Formula, Space group, Case, Method, Remark, Result
Sr4PdZn3, "Pmm2, no. 25", "neutral missing Sr atom (v_Sr) (next to 4 Pd, 6 Sr and 3 Zn), 32-atom cell, from the pure elements", r2SCAN, -, ΔEf 1.77 eV
NiBiTe(11-20) slab, "P3m1, no. 156", 8.0 Å film, SG4, doubtful: it includes the strain energy of another functional's geometry, surface energy 0.76 J/m2
Mg5LaY2(100) slab, "I4/mmm, no. 139", 7.9 Å film, r2SCAN, -, surface energy 0.97 J/m2
Nb5B2As, "Fmmm, no. 69", -, HSE06, -, density of states within about 0.4 eV of the Fermi energy 0.219 states/eV per atom
MoPO4F, "C2/c, no. 15", -, HSE06, -, magnetic moment per atom 0.29 μ_B/atom
Au4In3Sn2Sb, P3m1, "neutral Au-on-In antisite (site 1 of 3), 30-atom cell, from the pure elements", r2SCAN, -, ΔEf 0.54 eV
Zr4GaAl, P4/mcc, -, PBEsol, -, density of states within about 0.4 eV of the Fermi energy 1.144 states/eV per atom
ordered Sn0.125Ge0.25Si0.625, "Amm2, no. 38", -, HSE06, -, calculated largest gap near EF 0.318 eV; calculated E_LUMO − E_HOMO 0.318 eV
Pd2AgB, "R3m, no. 160", -, r2SCAN, -, cell length a 3.100 angstrom; c-axis length 20.35 angstrom
Si2Te3, -, "Al substituting for Si (4-fold site) in a sheet, 1 in 16", r2SCAN, -, vacuum work function 4.71 eV
Ga5Al2N7, "Imm2, no. 44", -, PBEsol, -, arithmetic mean of the Voigt and Reuss shear moduli 109.0 GPa; isotropic Young's modulus in the Voigt–Reuss–Hill (VRH) scheme 274.9 GPa; Poisson's ratio νH in the Hill approximation 0.261; Vickers hardness HV from an empirical formula 16.46 GPa
K2Mn3S4, P2/c, "neutral S vacancy (site 2 of 2), 36-atom cell, from the pure elements", PET-OMat-S (machine-learned potential), not the ground state, ΔEf 3.26 eV
Mn6Fe3Co2Ni, "Cm, no. 8", -, MACE-MPA-0 (machine-learned potential), -, formation energy per atom 0.03 eV per atom
Sr4Zn3Ga, "Pmm2, no. 25", "neutral missing Zn atom (v_Zn) (site 3 of 3), 32-atom cell", HSE06, -, density of states within about 0.4 eV of the Fermi energy 0.661 states/eV per atom
Co3Al4, R3m, "(11-20) surface, 4.1 Å film", WC, -, vacuum work function 3.94 eV
SrZnSi(11-20) slab, "P6_3/mmc, no. 194", 6.4 Å film, LDA, -, vacuum work function 3.85 eV
CaFeC, "P4/nmm, no. 129", -, MACE-MPA-0 (machine-learned potential), -, compression modulus 61 GPa
Y3FeAl3Si2, P-62m, -, v2-sregTM, -, density of states within about 0.4 eV of the Fermi energy 0.494 states/eV per atom
PtPd8Sn2, "Immm, no. 71", -, PBEsol, -, lowest optical phonon frequency at Γ (imaginary shown as negative) 61.29 cm-1
Zn2WO4, C2/c, "(001) surface, 8.7 Å film", SOGGA, "doubtful: the cells may differ in a second way, such as a distortion that only some of them made, so their differences needn't come from the stated change", conduction band minimum below the vacuum level 3.58 eV
Ti4TaAl5, "P2/m, no. 10", "neutral missing Al atom (v_Al) (site 1 of 3), 30-atom cell", HSE06, -, density of states within about 0.4 eV of the Fermi energy 0.558 states/eV per atom
BaGaAlTe4(100) slab, "P4/nbm, no. 125", 8.4 Å film, HSE06, -, conduction band minimum below the vacuum level 3.52 eV
Pb2CdTe3(001) slab, "Immm, no. 71", 13.2 Å film, HISS, -, conduction band minimum below the vacuum level 3.80 eV
Sc5Ga3, C2/m, "Ge substituting for Ga (site 2 of 2), 1 in 12", PET-OMat-S (machine-learned potential), -, substitution energy E_sub -0.86 eV